Calculated properties

Pb3S2Se (C2/c), (010) surface, 19.0 Å film by r2SCAN+rVV10 => E$_{vac}$ − E$_{VBM}$ 4.54 eV
NaGeP (P63mc), (11-20) surface, 7.2 Å film by DFT-LDA => E$_{vac}$ − E$_{VBM}$ 3.85 eV
SrPdTe (I4$_{1}$md), (110) slab, 18.8 Å thin film by optB88-vdW => E$_{vac}$ − E$_{VBM}$ 3.80 eV
BaMgSnAs$_{2}$ (Cmc2$_{1}$), (100) slab, 9.1 Å thin film by HSE06 hybrid DFT => E$_{vac}$ − E$_{VBM}$ 3.28 eV
MnN (I4/m), (110) surface, 10.5 Å film by HSE12 => E$_{vac}$ − E$_{VBM}$ 5.93 eV
CsNa$_{2}$Bi (Fm$\bar{3}$m), (110) slab, 5.7 Å thin film by r2SCAN meta-GGA => E$_{vac}$ − E$_{VBM}$ 2.05 eV
Te2Se (R3m), sheet, 1 layer by rVV10 (remark: doubtful) => E$_{vac}$ − E$_{VBM}$ 5.88 eV
Ca$_{2}$CdO$_{3}$ (Immm), (001) slab, 5.0 Å thin film by HISS => E$_{vac}$ − E$_{VBM}$ 3.92 eV